First-principles data

At the DFT-r2SCAN level, Ba2Ag6ZnGa (R-3m) shows a states at the Fermi level of 0.48 per eV per atom. At the DFT-r2SCAN level, Sb2Sc5Si2 (Cmce, #64) shows an absorption of a small sphere in water (400 to 700 nm) of 15 μm²/μm³ and an absorption of a small sphere in water (700 to 1350 nm) of 5.0 μm²/μm³. At the DFT-r2SCAN level, Al4AuRhY2 (Amm2, #38) shows a mean Bader charge (Y) of 1.64 e, a mean Bader charge (Rh) of -3.60 e, a mean Bader charge (Au) of -3.41 e and a mean Bader charge (Al) of 0.93 e. At the DFT-r2SCAN level, Au4Mg2Zn3 (C2/m, #12) shows a states at the Fermi level per eV per atom of its element (Au 5d) of 0.053 and a states at the Fermi level per eV per atom of its element (Zn 3d) of 0.004.